hexagonal GeSb4Te7; r²SCAN+D4; heat of formation: -0.11 eV atom⁻¹ [expt.: formation enthalpy -135.32 kJ/mol (layered tetradymite-like, 298 K, silver-saturated, extrapolated from 455-505 K, EMF of galvanic cells)]